| Compound | Space group | Case | Theory | Result |
|---|---|---|---|---|
| scandium indium nitride (Sc₂InN₃) | I4/mmm, No. 139 | +0.75% biaxial strain parallel to (001) | B3LYP | calculated band gap E_g 2.07 eV |
| intermetallic W₇Ag | C2/m, No. 12 | - | EAM (force field) | polycrystalline shear modulus in the Voigt-Reuss-Hill approximation 133.3 GPa; E_VRH 340.8 GPa; ν_VRH 0.278; polycrystalline longitudinal sound velocity 4.940 km s⁻¹; aggregate shear-wave velocity V_S 2.739 km s⁻¹; Debye temperature from elastic constants 358.3 K |
| InSb₃SeTe₅ | R3m, No. 160 | - | HSE06+D3(BJ) | calculated minimum direct band gap 0.488 eV |
| SrAlGaPo4 | I222 | - | r²SCAN | frequency of the lowest Γ-point optical mode (negative values denote imaginary frequencies) 29.51 1/cm |